DFT results

Compound	Space group	Functional	Remark	Result	experiment
NaAs	P4/mmm	PBEsol	-	density 4.141 g/cm^3; mean nearest-neighbor separation 2.950 Å; lattice parameter a 2.950 Å; c lattice constant 4.513 Å; mean bond length between the As site and its 12 nearest neighbours 3.032 Å	-
WSb2	Pnnm	PBEsol	-	mean atomic volume 22.6 Å³/atom	-
β-tin Ge	I41/amd	PBE	-	compression modulus 70 GPa	Ge (diamond structure, Fd-3m): bulk modulus = 77 GPa (single crystal)
RuAg	P-6m2	PBEsol	doubtful	largest single-site spin moment (m_max) 0.378 Bohr magnetons	-
HfMn	Pm-3m	PBE	-	compression modulus 156 GPa	-
PtCuAl	Fmmm	PBE	-	density 9.828 g/cm^3; mean nearest-neighbor separation 2.490 Å; lattice parameter a 5.458 Å; cell parameter along the b axis 7.844 Å; c lattice constant 9.017 Å; mean bond length between the Pt site and its 9 nearest neighbours 2.729 Å	-
Cu3Au-type Pt3Sn	-	PET-OMAD-S (machine-learned potential)	without LO-TO splitting	highest Γ-point phonon frequency 171 1/cm	-
GdNaInHg	P4/nmm	r2SCAN	-	magnetic moment 1.84 Bohr magnetons per atom	-